| compound | space group | case | method | remark | D(E) averaged from about 0.2 eV below to about 0.2 eV above EF [states/eV per atom] |
|---|---|---|---|---|---|
| MgScRhPd | F-43m | (110) surface, 8.9 Å film | r2SCAN+SOC | doubtful | 0.455 |
| AgCl6InK | C2, no. 5 | (100) surface, slab thickness = 3.5 Å | r2SCAN+SOC | - | 0.217 |
| Hf2N5NbZr2 | I4mm, no. 107 | (110) surface, slab thickness = 4.5 Å | r2SCAN+SOC | - | 0.449 |
| HfN4TiZr2 | P4mm, no. 99 | (110) surface, slab thickness = 9.0 Å | PBEsol | - | 0.444 |
| ZrPdIn2 | P4/mmm | (110) surface, 4.5 Å film | r2SCAN | - | 0.963 |
| In4MgNi2 | R-3m, no. 166 | (11-20) surface, slab thickness = 10.7 Å | PBEsol | - | 0.521 |
| Hf5In | P-62m, no. 189 | (10-10) surface, slab thickness = 4.7 Å | LDA | - | 1.773 |
| Ga2IrLa5 | Pbam, no. 55 | (010) surface, slab thickness = 18.1 Å | HSE06 | - | 0.788 |
| Co2ZnSi | P4/mmm | (110) surface, 7.6 Å film | HSE06 | - | 0.340 |
| Ni5Ru4V4 | I4/m, no. 87 | (101) surface, slab thickness = 10.4 Å | HISS | - | 0.491 |
| Al2Au5Zn2 | C2/m, no. 12 | (001) surface, slab thickness = 20.7 Å | r2SCAN | - | 0.244 |
| MgScZr2 | - | (110) film, about 9 Å thick, with Cd for the outermost Mg | r2SCAN | - | 1.339 |
| Au3Pd4 | Immm, no. 71 | (010) surface, slab thickness = 3.9 Å | HISS | - | 0.401 |
| Ca3Ga4Ni2 | C2/m, no. 12 | (010) surface, slab thickness = 6.4 Å | PBEsol | - | 0.736 |
| PbYbZn | - | (10-10) surface slab, about 8 Å thick, with mercury in place of the outermost zinc | r2SCAN | doubtful | 0.492 |
| NiSi2 | - | (311) surface slab, about 15 Å thick, with tin in place of the outermost silicon | BEEF-vdW | - | 0.202 |